ZnAl2Te3Se (P1) / r2SCAN and r2SCAN+rVV10 / refractive index with the optical electric field at polar angle 51° from the z-axis and azimuthal angle −62° from the x-axis: 2.624 / refractive index with the optical electric field at polar angle 80° from the z-axis and azimuthal angle 36° from the x-axis: 2.641 / refractive index with the optical electric field at polar angle 41° from the z-axis and azimuthal angle 137° from the x-axis: 2.669
As2Se5 (Fdd2) / r2SCAN / n_a: 2.651 / index of refraction for b-polarized light: 2.465 / refractive index n_c (E ∥ c): 2.455 [expt.: As2Se5 (amorphous, glass): refractive index 2.653 (at 5000 nm)]
Bi10Mo3O24 (C2) / r2SCAN / refractive index with the optical electric field at polar angle 1° from the z-axis and azimuthal angle 180° from the x-axis: 2.243 / index of refraction for b-polarized light: 2.262 / refractive index with the optical electric field at polar angle 89° from the z-axis and azimuthal angle 0° from the x-axis: 2.296
AgMgGaSe3 (Cm) / r2SCAN and r2SCAN+rVV10 / refractive index with the optical electric field at polar angle 42° from the z-axis and azimuthal angle 0° from the x-axis: 2.481 / refractive index with the optical electric field at polar angle 48° from the z-axis and azimuthal angle 180° from the x-axis: 2.510 / index of refraction for b-polarized light: 2.542
tungsten(VI) oxytetrachloride (I4) / r2SCAN and r2SCAN+rVV10 / n (E ⊥ c): 2.070 / refractive index n_c (E ∥ c): 1.966
Pb3Zr2TiO9 (Cm) / r2SCAN / refractive index with the optical electric field at polar angle 70° from the z-axis and azimuthal angle 180° from the x-axis: 2.308 / refractive index with the optical electric field at polar angle 20° from the z-axis and azimuthal angle 0° from the x-axis: 2.402 / index of refraction for b-polarized light: 2.417
Mg2HgZn2Se5 (I-4m2) / r2SCAN and r2SCAN+rVV10 / n (E ⊥ c): 2.485 / refractive index n_c (E ∥ c): 2.401
langasite-type La3Zn3Ge2SbO14 / r2SCAN / n (E ⊥ c): 1.928 / refractive index n_c (E ∥ c): 1.939